formula, case, theory, remark, IR intensity per cell summed over both in-plane directions [km/mol]
Ge(001)-2×1 with all other surface sites capped by H, "band of the wag of H bonded to B and Ge (mixed with the rock of BH2 bonded to two Ge; twist of BH2 bonded to two Ge; one mode per cell) at the reacting site after the step B2H6(g) → BH3* + BH3(g) (at the two atoms of one dimer (bare Ge and bare Ge)), lateral cell size 2.6 nm²", PBEsol, "not checked against measurements; the product may have lower forms; rough, from few k-points", 120